Formula  Symmetry  Functional  E_form [eV/atom]
CaAl3(NO2)F12  C2/m, #12  r2SCAN+rVV10  -3.23
UMnC2  P4/nmm, #129  r2SCAN  -0.20
Ba3Mg2Cd3  P6_3/mcm, #193  r2SCAN  -0.19
NaAg5Si3O9  P2_1/c, #14  r2SCAN  -1.73
Ba8Mn4O13  C2, #5  r2SCAN+U  -2.58
MgNi3Ge2  P6/mmm, #191  r2SCAN  -0.25
CsTlAg2Mn6Te8  Pmc2_1, #26  r2SCAN+rVV10  -0.56
half-Heusler MgPtSn  -  r2SCAN  -0.73
Mo3O7F2  C2  r2SCAN  -2.28
Th2N  R-3m  PBEsol  -0.90
Au3Be4  R-3  revTPSS  -0.10
In4GaP5  Cmc21  HSE06  -0.36
YNi2InO7  P4122  r2SCAN+U  -1.75
AlV3O6F2  C2/m  r2SCAN+U  -2.85
Cs5RbIn2Bi2As2  Cm, #8  r2SCAN+rVV10  -0.57
Sc5Hf3N8  R-3m, #166  r2SCAN  -2.15